Simulation summary

| Crystal | System | Functional | Formation energy [eV] |
|---|---|---|---|
| C54 RuAl₂ | neutral Li in an interstitial position, Al-rich case, periodic cell with 24 atoms | GGA-PBEsol | 4.49 |